Computed values

crystal & case & method & remark & base-10 logarithm of the per-site net rate in s⁻¹ at 150 °C, assuming no competing reactions & base-10 logarithm of the per-site net rate in s⁻¹ at 250 °C, assuming no competing reactions & base-10 logarithm of the per-site net rate in s⁻¹ at 350 °C, assuming no competing reactions \\
\hline
methylated a-SiO$_2$ slab modeling SiOCH, bearing 2.8 Si-CH$_3$ groups and 1.4 OH groups per nm² & reaction O-H* + Ru(C6H6)(chd) → O-Ru(C6H6)(chd·H)* (Ru(C6H6)(chd) = (benzene)(1,3-cyclohexadiene)ruthenium) at a full inhibitor layer of acetic acid (bound by AcOH + OH* → C2H3O2* + H2O; 0.7 per nm²), 1.45 nm² cell, gas at 10 Pa & transition-state theory on ωB97M-V//r²SCAN+rVV10 & not checked against measurements; a spectator ligand has slipped on or left its metal; from a constrained structure, not a true saddle; one patch of a glass that a learned potential made; the product can fall back, so it assumes a further step that takes 1 s; the slab may have a lower form; with estimated vibrations & -24.4 & -22.7 & -21.6 \\